Computed values

Mg2Cd3SeTe4 (R3m), (11-20) surface, 6.8 Å film
functional: HSE
E_vac − E_CBM: 3.46 eV

AuKS3 (0 0 1) (C2/c, no. 15), thickness t = 13.8 Å
functional: r2SCAN+D3(BJ)-ATM
E_vac − E_CBM: 3.01 eV